First-principles data

crystal; space group; system; functional; remark; bulk modulus [GPa]; measured
ordered Sc0.5In0.5N; No. 123; -; DFT-r2SCAN; -; 198; -
CHf2S5Zr4; No. 156; -; SevenNet-0 (machine-learned potential); doubtful: it relaxed to a cell whose proportions differ from the given one's by over 8%; 135; -
AlLaO6SrTi; No. 216; -; SevenNet-0 (machine-learned potential); -; 178; -
TiO2; P42/mnm; on the lattice of SnO2; DFT-PBE; -; 74; unstrained TiO2 (rutile, P42/mnm): bulk modulus 211.5 GPa (adiabatic)